Simulation summary

Formula  System  Theory  Remark  Initial-state Zr 3d ΔBE referenced to the defect-free host (1 atom, distance to defect center 2.5 Å, algebraic minimum over 2 nonequivalent sites at that distance) [eV]  Initial-state chemical shift of the zirconium 3d binding energy, referenced to the perfect lattice, for the atom with the higher value of 2 distinct kinds lying 2.5 Å from the centre of the defect [eV]  Initial-state chemical shift of the zirconium 3d binding energy for one atom 2.7 Å from the centre of the defect, referenced to the perfect lattice [eV]  Initial-state chemical shift of the zirconium 3d binding energy for one atom 2.8 Å from the centre of the defect, referenced to the perfect lattice [eV]  Initial-state chemical shift of the zirconium 3d binding energy for one atom 3.1 Å from the centre of the defect, referenced to the perfect lattice [eV]  Initial-state chemical shift of the zirconium 3d binding energy for one atom 5.0 Å from the centre of the defect, referenced to the perfect lattice [eV]
m-O₂Zr  arsenic on the oxygen site, charge state -1, at the O site coordinated by 3 Zr at 2.05–2.16 Å  r²SCAN  such values missed their lab check, which had only other elements  -0.65  -0.58  -0.28  -0.21  -0.12  -0.30